Simulation summary

Calculations on a Si dangling bond backed by three Si atoms near the interface of SiO2 on Si0.75Ge0.25(001) under strain to Si (0.8 Å into the Si0.75Ge0.25 from interface 2, total charge 0, reaction: Si• + NH3 → Si-NH2 + H) with r2SCAN meta-GGA (remark: one path at one site in one model; the bonds that change differ from those named; the released atom ends up bonded, not free; the products have a lower arrangement; not checked against measurements) yield an energy of the final state relative to the neutral dangling bond alone and NH3 in the gas of 0.40 eV.

Calculations on a Si dangling bond (backed by two Si and one O) near the interface of SiO2 on Si(001) (1.2 Å into the Si from interface 1, total charge 0, reaction: Si• + NH3 → Si-NH2 + H) with r2SCAN meta-GGA (remark: one path at one site in one model; the released atom ends up bonded, not free; an end point may not be fully relaxed; the path dips below its end; not checked against measurements) yield an energy of the final state relative to the neutral dangling bond alone and NH3 in the gas of -0.32 eV.

With r²SCAN+rVV10, we obtain for a Ge DB backed by three O atoms near the Ge(001)/GeO2 interface (3.7 Å into the amorphous GeO2 from interface 2, total charge 0, reaction: Ge• + NH3 → Ge-NH2 + H) (remark: one path at one site in one model; the bonds that change differ from those named; an end point may not be fully relaxed; the end is hardly a minimum; the products have a lower arrangement; not checked against measurements) an energy of the final state relative to the neutral dangling bond alone and NH3 in the gas of 0.91 eV.

With HISS, we obtain for a Si_3≡Si• defect near the interface of the HfO2/SiO2/Si(001) stack (0.6 Å into the Si from interface 4, the lower (001) face of Si against SiO2, total charge 0, reaction: Si• + NH3 → Si-NH2 + H) (remark: one path at one site in one model; the bonds that change differ from those named; the released atom ends up bonded, not free; the products have a lower arrangement; not checked against measurements) an energy of the final state relative to the neutral dangling bond alone and NH3 in the gas of 1.16 eV.